Simulation summary

At the transition-state theory on PBEsol with r²SCAN+rVV10's prefactor level, Au adatom on Au(111), 1.5% biaxial compression (remark: not checked against measurements) shows a rate per path of hopping in the easiest direction (25 °C) of 1.4e+10 s⁻¹ and a rate per path of hopping in the easiest direction (100 °C) of 3.4e+10 s⁻¹.
According to r²SCAN+rVV10, HfO2 (polar orthorhombic Pca2₁) doped with Nd on 18.8% of the cation sublattice and charge-balanced by vacancies on 4.69% of O sites (stress-free, one quasi-random Hf26Nd6O61 cell) (remark: not checked against measurements; the polar phase is strongly distorted) has a mean optical permittivity of 4.60.